ScZrAg (Cmcm) | DFT (r2SCAN) | EFG tensor eigenvalue V<sub>zz</sub> for Sc: -2.16 ×10²¹ V/m² | Sc quadrupolar asymmetry parameter η<sub>Q</sub>: 0.16 | abs(C<sub>Q</sub>) for Sc: 11.5 MHz | highest Sc NQR frequency: 2.45 MHz | EFG tensor eigenvalue V<sub>zz</sub> for Zr: 7.42 ×10²¹ V/m² | Zr quadrupolar asymmetry parameter η<sub>Q</sub>: 0.48
K3NaTh2Se6 (C2/m) | r²SCAN+rVV10 | EFG tensor eigenvalue V<sub>zz</sub> for Na: 0.57 ×10²¹ V/m² | Na quadrupolar asymmetry parameter η<sub>Q</sub>: 0.05 | abs(C<sub>Q</sub>) for Na: 1.44 MHz | highest Na NQR frequency: 0.721 MHz | EFG tensor eigenvalue V<sub>zz</sub> for Th: 12.0 ×10²¹ V/m² | Th quadrupolar asymmetry parameter η<sub>Q</sub>: 0.33
CaYZn<sub>4</sub> (#71) | DFT (r2SCAN) | EFG tensor eigenvalue V<sub>zz</sub> for Ca: -1.66 ×10²¹ V/m² | Ca quadrupolar asymmetry parameter η<sub>Q</sub>: 0.87 | abs(C<sub>Q</sub>) for Ca: 1.63 MHz | highest Ca NQR frequency: 0.321 MHz | EFG tensor eigenvalue V<sub>zz</sub> for Y: 2.21 ×10²¹ V/m² | Y quadrupolar asymmetry parameter η<sub>Q</sub>: 0.00
As<sub>2</sub>CuGe (#122) | DFT (r2SCAN) | EFG tensor eigenvalue V<sub>zz</sub> for Cu: 0.62 ×10²¹ V/m² | Cu quadrupolar asymmetry parameter η<sub>Q</sub>: 0.00 | abs(C<sub>Q</sub>) for Cu: 3.28 MHz | highest Cu NQR frequency: 1.64 MHz | EFG tensor eigenvalue V<sub>zz</sub> for Ge: 0.30 ×10²¹ V/m² | Ge quadrupolar asymmetry parameter η<sub>Q</sub>: 0.00
C<sub>32</sub>H<sub>40</sub>N<sub>2</sub>S<sub>2</sub> (#2) | r²SCAN+rVV10 | EFG tensor eigenvalue V<sub>zz</sub> for N: -9.26 ×10²¹ V/m² | N quadrupolar asymmetry parameter η<sub>Q</sub>: 0.23 | abs(C<sub>Q</sub>) for N: 4.58 MHz | highest N NQR frequency: 3.70 MHz | EFG tensor eigenvalue V<sub>zz</sub> for S: 16.9 ×10²¹ V/m² | S quadrupolar asymmetry parameter η<sub>Q</sub>: 0.67
CrMn<sub>2</sub>Te<sub>6</sub>Ti (#146) | r²SCAN+rVV10 | EFG tensor eigenvalue V<sub>zz</sub> for Cr: 0.35 ×10²¹ V/m² | Cr quadrupolar asymmetry parameter η<sub>Q</sub>: 0.00 | abs(C<sub>Q</sub>) for Cr: 1.28 MHz | highest Cr NQR frequency: 0.640 MHz | EFG tensor eigenvalue V<sub>zz</sub> for Ti: 1.62 ×10²¹ V/m² | Ti quadrupolar asymmetry parameter η<sub>Q</sub>: 0.00
Rb4La3PuSe8 (R-3m) | r²SCAN+rVV10 | EFG tensor eigenvalue V<sub>zz</sub> for La: 4.66 ×10²¹ V/m² | La quadrupolar asymmetry parameter η<sub>Q</sub>: 0.19 | abs(C<sub>Q</sub>) for La: 23.2 MHz | highest La NQR frequency: 4.96 MHz
Br<sub>6</sub>CsGe<sub>2</sub>Na (#15) | r²SCAN+rVV10 | EFG tensor eigenvalue V<sub>zz</sub> for Cs: 7.42 ×10²¹ V/m² | Cs quadrupolar asymmetry parameter η<sub>Q</sub>: 0.27 | abs(C<sub>Q</sub>) for Cs: 0.616 MHz | highest Cs NQR frequency: 0.131 MHz | EFG tensor eigenvalue V<sub>zz</sub> for Na: -0.96 ×10²¹ V/m² | Na quadrupolar asymmetry parameter η<sub>Q</sub>: 0.41
NbO<sub>8</sub>Se<sub>2</sub>Y (#64) | DFT (r2SCAN) | EFG tensor eigenvalue V<sub>zz</sub> for Y: 4.00 ×10²¹ V/m² | Y quadrupolar asymmetry parameter η<sub>Q</sub>: 0.06 | EFG tensor eigenvalue V<sub>zz</sub> for Nb: 14.7 ×10²¹ V/m² | Nb quadrupolar asymmetry parameter η<sub>Q</sub>: 0.33 | abs(C<sub>Q</sub>) for Nb: 114 MHz | highest Nb NQR frequency: 18.8 MHz
Ba2TiSe4 (P21/m) | r²SCAN+rVV10 | EFG tensor eigenvalue V<sub>zz</sub> for Ti: 1.26 ×10²¹ V/m² | Ti quadrupolar asymmetry parameter η<sub>Q</sub>: 0.45 | abs(C<sub>Q</sub>) for Ti: 7.52 MHz | highest Ti NQR frequency: 1.58 MHz
RbAuSeS2 (C2/c) | r²SCAN+rVV10 | EFG tensor eigenvalue V<sub>zz</sub> for Rb: 2.50 ×10²¹ V/m² | Rb quadrupolar asymmetry parameter η<sub>Q</sub>: 0.40 | abs(C<sub>Q</sub>) for Rb: 8.05 MHz | highest Rb NQR frequency: 4.13 MHz | EFG tensor eigenvalue V<sub>zz</sub> for Se: -65.2 ×10²¹ V/m² | Se quadrupolar asymmetry parameter η<sub>Q</sub>: 0.34
IrPd<sub>2</sub>Rh (#160) | DFT (r2SCAN) | EFG tensor eigenvalue V<sub>zz</sub> for Rh: 1.15 ×10²¹ V/m² | Rh quadrupolar asymmetry parameter η<sub>Q</sub>: 0.00
AsO<sub>6</sub>TeTl (#149) | DFT (r2SCAN) | EFG tensor eigenvalue V<sub>zz</sub> for Tl: -11.4 ×10²¹ V/m² | Tl quadrupolar asymmetry parameter η<sub>Q</sub>: 0.00 | EFG tensor eigenvalue V<sub>zz</sub> for As: 1.26 ×10²¹ V/m² | As quadrupolar asymmetry parameter η<sub>Q</sub>: 0.00 | abs(C<sub>Q</sub>) for As: 9.48 MHz | highest As NQR frequency: 4.74 MHz
Ge<sub>3</sub>Se<sub>2</sub>Te (#156) | r²SCAN+rVV10 | EFG tensor eigenvalue V<sub>zz</sub> for Te: 1.72 ×10²¹ V/m² | Te quadrupolar asymmetry parameter η<sub>Q</sub>: 0.00
As<sub>3</sub>Sb (#59) | DFT (r2SCAN) | EFG tensor eigenvalue V<sub>zz</sub> for Sb: -8.32 ×10²¹ V/m² | Sb quadrupolar asymmetry parameter η<sub>Q</sub>: 0.13 | abs(C<sub>Q</sub>) for Sb: 109 MHz | highest Sb NQR frequency: 32.7 MHz
C<sub>2</sub>GaIrV<sub>4</sub> (#187) | DFT (r2SCAN) | EFG tensor eigenvalue V<sub>zz</sub> for Ga: -13.0 ×10²¹ V/m² | Ga quadrupolar asymmetry parameter η<sub>Q</sub>: 0.00 | abs(C<sub>Q</sub>) for Ga: 53.8 MHz | highest Ga NQR frequency: 26.9 MHz | EFG tensor eigenvalue V<sub>zz</sub> for C: 0.09 ×10²¹ V/m² | C quadrupolar asymmetry parameter η<sub>Q</sub>: 0.00